First-principles data

formula & symmetry & theory & total magnetic moment per atom [Bohr magnetons per atom] \\
\hline
intermetallic CaLaMgAg & P4mm & r2SCAN meta-GGA & 0.07 \\
intermetallic Fe$_{2}$Ga$_{9}$ & P2$_{1}$/c & r2SCAN meta-GGA & 0.00 \\
intermetallic Y$_{4}$Ir$_{3}$Cu & P4/mmm & r2SCAN meta-GGA & 0.05 \\
intermetallic Zr$_{6}$MnAu$_{2}$ & P$\bar{6}$2m & r2SCAN meta-GGA & 0.03 \\